Computed values

- orthorhombic Cu3AsSe4 [Pmm2]: PET-MAD-S 1.6 (machine-learned potential) relative energy vs. I-42m ordering 53.02 meV/atom
- monoclinic Cu2HgGeTe4 [C2]: HSE06 (remark: doubtful: it includes the strain energy of another functional's geometry) relative energy vs. I-42m ordering 15.61 meV/atom
- tetragonal Mg2AgAlS4 [I-4]: TPSS (remark: doubtful: it includes the strain energy of another functional's geometry) relative energy vs. I-42m ordering 14.31 meV/atom
- NaZn2AlSe4 [Aem2]: PBEsol relative energy vs. I-42m ordering 17.72 meV/atom
- BeHgGe2As4 [Ama2]: PBEsol relative energy vs. I-42m ordering 5.064 meV/atom
- MgHg2ZnSe4 [C2]: HSE06 (remark: doubtful: it includes the strain energy of another functional's geometry) relative energy vs. I-42m ordering -2.135 meV/atom
- Cd3HgTe4 [Amm2]: PET-OMat-S (machine-learned potential) relative energy vs. I-42m ordering -0.604 meV/atom
- orthorhombic Cu2InAlSe4 [Ama2]: SCAN (remark: doubtful: it includes the strain energy of another functional's geometry) relative energy vs. I-42m ordering 35.65 meV/atom
- triclinic MgLi2SiS4 [P1]: PET-MAD-S 1.6 (machine-learned potential) relative energy vs. I-42m ordering 101.1 meV/atom
- orthorhombic AgZn2GaS4 [Aem2]: PBEsol+D3(BJ) (remark: doubtful: it includes the strain energy of another functional's geometry) relative energy vs. I-42m ordering 20.80 meV/atom
- Rb2CdPbTe4 [P4/nbm]: sX-LDA (remark: doubtful: it includes the strain energy of another functional's geometry) relative energy vs. I-42m ordering 3.412 meV/atom
- orthorhombic AgCu2GaTe4 [Pmm2]: MS-PBEl (remark: doubtful: it includes the strain energy of another functional's geometry) relative energy vs. I-42m ordering 8.187 meV/atom